| Compound | Symmetry | Method | Result |
|---|---|---|---|
| Al34GaGdN36 | P3m1, no. 156 | DFT (r2SCAN) | crystal density 3.58 g cm⁻³; signed distance to the hull of all other phases (positive above) 33 meV per atom; E_coh per atom 5.76 eV/atom |
| Bi2KRbTi4W10 | P4/nmm, no. 129 | r2SCAN+rVV10 | crystal density 11.30 g cm⁻³; D(EF) 0.41 per eV per atom |
| AcNaS2 | R-3m, no. 166 | DFT (r2SCAN) | net spin moment 0.0 μB per atom |
| Ta4W4InSe | I4mm | DFT (PBEsol) | E_f -0.1 eV/atom |
| Ni2O4Sn | Fd-3m, no. 227 | r2SCAN+U | bulk elastic modulus 184 GPa |
| O2SbTl | Cc, no. 9 | r2SCAN+rVV10 | theoretical band gap Eg 2.5 eV |
| (210) AlRu2Si surface | Fm-3m, no. 225 | DFT (r2SCAN) | electron work function 4.3 eV |
| Ba2RhPd | Cm | DFT (r2SCAN) | crystal density 6.71 g cm⁻³; E_coh per atom 3.77 eV/atom; D(EF) 0.32 per eV per atom |